Crystal  Space group  Theory  Result  experiment
Pd2EuSi2  P4/nmm  MACE-MPA-0 (machine-learned potential)  arithmetic mean of the Voigt and Reuss shear moduli 32.53 GPa; Young's modulus (Voigt–Reuss–Hill average) 87.98 GPa; elastic modulus C11 155.8 GPa; elastic modulus C12 58.30 GPa; elastic modulus C13 83.93 GPa; elastic modulus C33 129.7 GPa  -
Sn2HfO6  P-31m  r2SCAN meta-GGA  arithmetic mean of the Voigt and Reuss shear moduli 108.9 GPa; Young's modulus (Voigt–Reuss–Hill average) 278.7 GPa; elastic modulus C11 373.0 GPa; elastic modulus C12 164.0 GPa; elastic modulus C13 152.5 GPa  -
TlCuTe2  P-4m2  r2SCAN meta-GGA  arithmetic mean of the Voigt and Reuss shear moduli 16.64 GPa; Young's modulus (Voigt–Reuss–Hill average) 44.34 GPa; elastic modulus C11 69.39 GPa; elastic modulus C12 27.48 GPa; elastic modulus C13 36.92 GPa; elastic modulus C33 55.24 GPa  -
Ga3In4P6Sb  R3m  DFT (PBEsol)  arithmetic mean of the Voigt and Reuss shear moduli 34.45 GPa; Young's modulus (Voigt–Reuss–Hill average) 88.24 GPa; elastic modulus C11 117.1 GPa; elastic modulus C12 45.25 GPa; elastic modulus C13 36.67 GPa; elastic modulus C33 132.4 GPa  -
SnHgCs2S4  C2  MACE-MPA-0 (machine-learned potential)  arithmetic mean of the Voigt and Reuss shear moduli 7.06 GPa; Young's modulus (Voigt–Reuss–Hill average) 18.70 GPa; Poisson's ratio (Voigt–Reuss–Hill average) 0.324; v_L (polycrystal) 2.490 km s⁻¹; polycrystalline transverse sound velocity 1.270 km s⁻¹; Θ_D (elastic) 131.0 K  -
H2Cd2O3  P-3m1  rev-vdW-DF2  arithmetic mean of the Voigt and Reuss shear moduli 17.54 GPa; Young's modulus (Voigt–Reuss–Hill average) 47.54 GPa; elastic modulus C11 115.7 GPa; elastic modulus C12 55.77 GPa; elastic modulus C13 23.95 GPa  -
Ca3SeTe2  P-3m1  SevenNet-0 (machine-learned potential)  arithmetic mean of the Voigt and Reuss shear moduli 21.01 GPa; Young's modulus (Voigt–Reuss–Hill average) 53.98 GPa; elastic modulus C11 68.04 GPa; elastic modulus C12 27.24 GPa; elastic modulus C13 29.92 GPa; elastic modulus C33 66.24 GPa  -
PdNi3  I4/mmm  MACE-MPA-0 (machine-learned potential)  arithmetic mean of the Voigt and Reuss shear moduli 85.51 GPa; Young's modulus (Voigt–Reuss–Hill average) 223.6 GPa; elastic modulus C11 263.8 GPa; elastic modulus C12 159.4 GPa; elastic modulus C13 157.3 GPa; elastic modulus C33 264.0 GPa  -
La8Sc2Sb2SeS3  C2/m  PET-OMat-S (machine-learned potential)  arithmetic mean of the Voigt and Reuss shear moduli 19.74 GPa; Young's modulus (Voigt–Reuss–Hill average) 52.43 GPa; Poisson's ratio (Voigt–Reuss–Hill average) 0.328; v_L (polycrystal) 3.705 km s⁻¹; polycrystalline transverse sound velocity 1.875 km s⁻¹; Θ_D (elastic) 201.6 K  -
RbAlAsH  P63mc  vdW-DF3-opt1  arithmetic mean of the Voigt and Reuss shear moduli 24.05 GPa; Young's modulus (Voigt–Reuss–Hill average) 59.30 GPa; elastic modulus C11 78.91 GPa; elastic modulus C12 30.59 GPa; elastic modulus C13 17.81 GPa  -
GaTiMoC  P-3m1  PET-OMat-S (machine-learned potential)  arithmetic mean of the Voigt and Reuss shear moduli 106.3 GPa; Young's modulus (Voigt–Reuss–Hill average) 260.6 GPa; elastic modulus C11 283.4 GPa; elastic modulus C12 92.44 GPa; elastic modulus C13 94.93 GPa; elastic modulus C33 293.2 GPa  -
W  Pm-3n  MACE-MPA-0 (machine-learned potential)  arithmetic mean of the Voigt and Reuss shear moduli 81.85 GPa; Young's modulus (Voigt–Reuss–Hill average) 224.5 GPa; elastic modulus C11 494.2 GPa; elastic modulus C12 190.2 GPa; elastic modulus C44 52.67 GPa; Poisson's ratio (Voigt–Reuss–Hill average) 0.372  W (Im-3m): Young's modulus 405 GPa (298 K, fibre); W (bcc, Im-3m): shear modulus 160.6 GPa, Poisson's ratio 0.284 (293 K)